SiH3 adsorbed on Ru/Si-terminated CsCl-type RuSi(110) precovered with 16.5 Ru per nm², 0.97 nm² cell; rev-vdW-DF2 (remark: the program warned about an electronic state); nearest-neighbour Si_ads–Ru_surf distance 2.36 Å; nearest-neighbour H_ads–Ru_surf distance 1.68 Å; longest intra-adsorbate Si-H bond length 1.80 Å
SiH<sub>3</sub>* on Cl-precovered Ru(0001), 6.9 Cl nm⁻², 1.02 nm² cell; rev-vdW-DF2; nearest-neighbour Si_ads–Ru_surf distance 2.37 Å; nearest-neighbour H_ads–Ru_surf distance 1.71 Å; longest intra-adsorbate Si-H bond length 1.76 Å